1. Zn2Hg2Se3Te (P3m1): SevenNet-l3i5 (machine-learned potential) G_VRH 14.74 GPa, Young's modulus (Voigt–Reuss–Hill average) 39.80 GPa, second-order elastic constant C11 63.34 GPa, second-order elastic constant C12 37.33 GPa, second-order elastic constant C13 29.34 GPa, second-order elastic constant C33 79.96 GPa